{"compound": "amorphous Ta2O5 (4.7 OH per nm²) with Mo(NtBu)2(NMe2)2 chemisorbed at a surface O-H site as O-Mo(NtBu)2(NMe2)* after loss of one dimethylamine molecule", "system": "H2 adsorbed, at a gas pressure of 10 Pa, in a 1.27 nm² simulation cell", "method": "transition-state theory on rev-vdW-DF2//r2SCAN+rVV10", "remark": "not checked against measurements; one patch of a glass that a learned potential made; the reference surface relaxed to a lower form; the slab has a lower form", "log10 of the equilibrium fractional coverage by the intact molecule at 250 °C, ignoring reactions": -7.9}
{"compound": "Co(0001) (clean surface)", "system": "reaction [C4H9O3P]H* + MoCl5 → [C4H9O3P]MoCl4* + HCl at a full inhibitor layer of butylphosphonic acid (bound by BuPO3H2 → PC4H10O3* + ½ H2; 5.4 per nm²), less one molecule per cell,, at a gas pressure of 10 Pa, in a 1.47 nm² simulation cell", "method": "transition-state theory on r2SCAN+rVV10", "remark": "not checked against measurements; an upper limit; each molecule is taken to wait as the bound ion; from a constrained structure, not a true saddle; the top may be a constrained point on the way into the layer; with estimated vibrations", "lg of the reactive collision probability at the surface at 400 °C": -2.2}
{"compound": "TiN(111), with a full layer of O in the places of the next N, and H on one O in three, carrying the product of O-H* + Mo(MeCp)(CO)2(NO) → O-Mo(CO)2(NO)* + MeCpH", "system": "reaction Mo(CO)2(NO)* + H2 → Mo(CO)(NO)(H2)* + CO, at a gas pressure of 10 Pa, in a 0.93 nm² simulation cell", "method": "transition-state theory on r2SCAN+rVV10", "remark": "not checked against measurements; a higher saddle may lie on the way", "log10 of the net turnover frequency in s⁻¹ at 150 °C, neglecting competing reactions": -15.0, "log10 of the net turnover frequency in s⁻¹ at 250 °C, neglecting competing reactions": -11.6, "log10 of the net turnover frequency in s⁻¹ at 350 °C, neglecting competing reactions": -9.3, "log10 of the net turnover frequency in s⁻¹ at 450 °C, neglecting competing reactions": -7.6}
{"compound": "amorphous Al2O3 with 7.2 OH per nm², carrying the product of O-H* + MoOF4 → O-MoOF3* + HF", "system": "reaction MoOF3* + H2 → MoHOF2* + HF, 1.11 nm² cell", "method": "r2SCAN+rVV10", "remark": "one patch of a glass that a learned potential made; the slab has a lower form", "Mo-H distance of the bond formed in the reaction, in the product geometry [Å]": 1.71}
{"compound": "Mo(110) (clean surface)", "system": "reaction MoF6 → MoF4* + F* + F* at a full inhibitor layer of butanal (bound by butanal → C4H7O* + ½ H2; 5.9 per nm²), less one molecule per cell,, at a gas pressure of 10 Pa, in a 1.54 nm² simulation cell", "method": "transition-state theory on r2SCAN+rVV10", "remark": "not checked against measurements; from a constrained structure, not a true saddle; the adsorbed precursor is ionized, so this holds only at about one per cell; the inhibitors move aside, over an unknown barrier; the rate leaves out the wait in a deeper state, so may be far too fast; the top may be a constrained point on the way into the layer; with estimated vibrations", "Arrhenius activation energy for reaction from the adsorbed state (400 °C) [eV]": 0.47, "base-10 logarithm of the Arrhenius A factor for reaction from the adsorbed precursor state in s⁻¹ at 400 °C": 12.2, "log10 of the rate constant from the adsorbed state in s⁻¹ at 400 °C": 8.6}
{"compound": "bare TaN(100) (cubic, distorted)", "system": "MoOCl4 adsorbed, at a gas pressure of 10 Pa, in a 1.54 nm² simulation cell", "method": "transition-state theory on r2SCAN+rVV10", "remark": "not checked against measurements; a bond of the adsorbed molecule is much longer than in the gas; a structure isn't fully relaxed; the ideal slab's distortion is peculiar to this cell", "log10 of the equilibrium fractional coverage by the intact molecule at 250 °C, ignoring reactions": 0.0}
{"compound": "hydroxyl-covered wurtzite ZnO(0001) (bridging OH coverage 5.6 nm⁻²)", "system": "tricarbonyl(trimethylenemethane)ruthenium adsorbed on a full inhibitor layer of (dimethylamino)trimethylsilane (bound by SiMe3(NMe2) + H* → SiC3H9* + C2H7N; 2.8 per nm²), less one molecule per cell,, at a gas pressure of 10 Pa, in a 1.44 nm² simulation cell", "method": "transition-state theory on HSE06-D3(BJ)//r2SCAN+rVV10", "remark": "not checked against measurements; the polar slab has an unscreened field; with estimated vibrations", "log10 of the equilibrium fractional coverage by the intact molecule at 250 °C, ignoring reactions": -6.2}
{"compound": "amorphous Si3N4 with surface densities of 4.3 NH2 and 4.3 NH per nm²", "system": "tricarbonyl(trimethylenemethane)ruthenium adsorbed on a full inhibitor layer of 1,2-ethanedithiol (bound by ethanedithiol + NH2* → C2H5S2* + NH3; 3.4 per nm²), simulation cell cross-section 1.16 nm²", "method": "r2SCAN+rVV10", "remark": "not checked against measurements; one patch of a glass that a learned potential made; the reference layer relaxed to a lower form; the slab has a lower form", "adsorption energy for molecular (undissociated) adsorption, negative if favourable [eV]": -0.53}
{"compound": "bare a-HfO2", "system": "reaction [C4H9S]* + Ru(tmm)(CO)3 → [C4H9S]Ru(tmm)(CO)2* + CO (Ru(tmm)(CO)3 = tricarbonyl(trimethylenemethane)ruthenium) at a full inhibitor layer of butanethiol (bound by BuSH → C4H9S* + H*; 0.8 per nm²), simulation cell cross-section 1.19 nm²", "method": "r2SCAN+rVV10", "remark": "an unconfirmed saddle; one patch of a glass that a learned potential made", "partial charge of the reacting S atom at the transition state from Bader analysis [e]": -0.56, "partial charge of the reacting Ru atom at the transition state from Bader analysis [e]": 0.89, "partial charge of the reacting C atom at the transition state from Bader analysis [e]": 1.13}
{"compound": "Cu(111) (clean surface)", "system": "reaction CoCp(CO)2 → Co(C5H5)(CO)* + CO* (CoCp(CO)2 = dicarbonyl(cyclopentadienyl)cobalt) at a full inhibitor layer of butanethiol (bound by BuSH → C4H9S* + ½ H2; 6.1 per nm²), at a gas pressure of 10 Pa, in a 1.48 nm² simulation cell", "method": "transition-state theory on optB88-vdW//r2SCAN+rVV10", "remark": "not checked against measurements; from a constrained structure, not a true saddle; the final products' energy is unknown; the inhibitors move aside, over an unknown barrier; the top may be a constrained point on the way into the layer; with estimated vibrations", "log10 of the net turnover frequency in s⁻¹ at 150 °C, neglecting competing reactions": -62.0, "log10 of the net turnover frequency in s⁻¹ at 250 °C, neglecting competing reactions": -50.3, "log10 of the net turnover frequency in s⁻¹ at 350 °C, neglecting competing reactions": -42.3}
{"compound": "Ru(0001) (clean surface)", "system": "tris(acetylacetonato)ruthenium adsorbed on a full inhibitor layer of (dimethylamino)trimethylsilane (bound by SiMe3(NMe2) → SiC5H14N* + ½ H2; 1.9 per nm²), less one molecule per cell,, simulation cell cross-section 1.57 nm²", "method": "r2SCAN+rVV10", "minimum distance between ruthenium atoms of the molecule and surface ruthenium atoms [Å]": 2.60, "shortest O–Ru distance between the molecule and the surface (O in the molecule, Ru in the surface) [Å]": 1.98, "precursor Ru height above the top non-hydrogen atom of the undisturbed layer [Å]": -2.4, "net QTAIM (Bader) charge of the adsorbed species [e]": -1.45}
{"compound": "Co native oxide surface model: wurtzite CoO(0001), 5.7 OH/nm², all bridging", "system": "trimethoxy(propyl)silane adsorbed, at a gas pressure of 10 Pa, in a 1.40 nm² simulation cell", "method": "transition-state theory on HSE06-D3(BJ)//r2SCAN+rVV10", "remark": "not checked against measurements; includes a rearrangement of the surface", "log10 of the equilibrium fractional coverage by the intact molecule at 250 °C, ignoring reactions": -5.1}